{"compound": "ordered Cs0.5K0.5ZnAs (11-20) surface", "space_group": "P-3m1", "system": "thickness t = 4.2 Å", "method": "DFT-r2SCAN", "surface energy [J/m2]": 0.38}
{"compound": "ordered In0.2Al0.8P", "space_group": "Cm", "method": "mBEEF", "remark": "doubtful: it includes the strain energy of another functional's geometry", "enthalpy of formation [eV per atom]": -0.67}
{"compound": "SiGe2Sb3Te9", "space_group": "Cm", "method": "DFT (LDA)", "density of states N(E) averaged over approximately E_F ± 0.4 eV [states/eV per atom]": 0.486}
{"compound": "Ta2O5", "space_group": "Cmmm", "system": "Fe substituting for Ta, 1 in 8", "method": "DFT-HSE06", "calculated largest E_g near the Fermi energy [eV]": 1.321, "calculated highest occupied to lowest unoccupied eigenvalue gap [eV]": 1.321, "total spin magnetic moment of the cell [μB]": 3, "largest on-site spin moment [μB]": 2.380, "experiment": "undoped Ta2O5 (phase not stated): band gap = 4.0 eV"}